First-principles data

| Crystal | Space group | Theory | Remark | Energy of formation [eV per atom] |
|---|---|---|---|---|
| Ti3Pt3Ge2Pb | I-4m2 | PET-OMAD-S (machine-learned potential) | - | -0.76 |
| ZrNbZn | I4mm | PET-MAD-S 1.6 (machine-learned potential) | - | -0.07 |
| TiMo2RuN4 | P-3m1, #164 | r²SCAN+SOC | - | -0.56 |
| RuZn6 | Fm-3m | PET-MAD-S 1.6 (machine-learned potential) | - | -0.20 |
| CoPtAl2 | Pmc21, #26 | DFT (r2SCAN) | doubtful: the cell's symmetry or starting geometry may have kept it from a lower structure | -0.57 |
| BaMgGe | P4/nmm, #129 | vdW-DF3-opt1 | doubtful: it includes the strain energy of another functional's geometry | -0.60 |
| WMoCSi | Pmm2, #25 | DFT-PBEsol | - | -0.02 |
| TaNb3P4O4 | Cm, #8 | r²SCAN+D3(BJ) | doubtful: it includes the strain energy of another functional's geometry | -1.29 |